Simulation summary

yttrium aluminum garnet (YAG), palladium-for-yttrium substitution, growth conditions chosen to minimise the dopant's formation energy, chemical potentials of -0.09 eV (Pd) and -8.43 eV (Y) referenced to the elements
functional: r2SCAN with HSE06 band edges
remark: not checked against measurements
ΔE_f(q = +2) with the Fermi energy at the VBM: 0.07 eV
ΔE_f(q = +1) with the Fermi energy at the VBM: 0.66 eV
ΔE_f(q = 0) with the Fermi energy at the VBM: 2.24 eV
ΔE_f(q = -1) with the Fermi energy at the VBM: 4.89 eV
ΔE_f(q = -2) with the Fermi energy at the VBM: 9.11 eV
formation energy (E_F = E_g/2): 1.77 eV

ordered inverse spinel zinc orthostannate (space group No. 91), molybdenum at an interstitial site, under the most favourable growth conditions for the dopant, Δμ_Mo = -0.86 eV relative to the elemental phase
functional: r2SCAN with HSE06 band edges
remark: a lower state may be missing; the guest may have taken a host atom's site; an unsure finite-size correction; not checked against measurements
ΔE_f(q = +4) with the Fermi energy at the VBM: -6.58 eV
ΔE_f(q = +3) with the Fermi energy at the VBM: -4.76 eV
formation energy (E_F = E_g/2): -0.04 eV

cubic AlGa7As8 (space group No. 216), strontium-for-aluminum substitution, alloy with ordered site occupancies, growth conditions best suited to forming the defect, μ_Sr − μ_Sr(elemental) = -2.57 eV, μ_Al − μ_Al(elemental) = -1.14 eV
functional: r2SCAN with HSE06 band edges
remark: not converged with the cell's size; not checked against measurements
ΔE_f(q = 0) with the Fermi energy at the VBM: 3.18 eV
ΔE_f(q = -1) with the Fermi energy at the VBM: 3.69 eV
formation energy (E_F = E_g/2): 2.94 eV

distorted-rutile niobium dioxide (space group No. 88), lithium at an interstitial site, under the most favourable growth conditions for the dopant, Δμ_Li = -2.06 eV relative to the elemental phase
functional: r2SCAN with HSE06 band edges
remark: a lower state may be missing; not checked against measurements
ΔE_f(q = +1) with the Fermi energy at the VBM: 0.16 eV
formation energy (E_F = E_g/2): 0.91 eV

Al7BN8 (space group Cm), interstitial Ru, an ordered alloy, in the growth that favours it most, with chemical potentials relative to the elements of 0 eV for Ru
functional: r2SCAN with HSE06 band edges
remark: a lower state may be missing; the defect may not keep this charge in a larger cell; an unsure finite-size correction; not checked against measurements
ΔE_f(q = +5) with the Fermi energy at the VBM: -0.64 eV

Ga3AlP4 (space group P-43m), Na on Ga's site, an ordered alloy, in the growth that favours it most, with chemical potentials relative to the elements of -0.71 eV for Na and -0.74 eV for Ga
functional: r2SCAN with HSE06 band edges
remark: the defect may not keep this charge in a larger cell; not checked against measurements
ΔE_f(q = +3) with the Fermi energy at the VBM: 4.17 eV

orthorhombic ZnMgO2 (space group No. 26), tantalum-for-magnesium substitution, alloy with ordered site occupancies, growth conditions best suited to forming the defect, μ_Ta − μ_Ta(elemental) = -3.13 eV, μ_Mg − μ_Mg(elemental) = -2.66 eV
functional: r2SCAN with HSE06 band edges
remark: the host itself is unstable; the chemical potentials are unsure; an unsure finite-size correction; not checked against measurements
ΔE_f(q = +3) with the Fermi energy at the VBM: -5.95 eV
formation energy (E_F = E_g/2): -0.15 eV

GaAlSb2 (space group P-4m2), interstitial O, an ordered alloy, in the growth that favours it most, with chemical potentials relative to the elements of -5.29 eV for O
functional: r2SCAN+rVV10 with HSE06 band edges
remark: a lower state may be missing; the defect may not keep this charge in a larger cell; not checked against measurements
ΔE_f(q = +1) with the Fermi energy at the VBM: 3.45 eV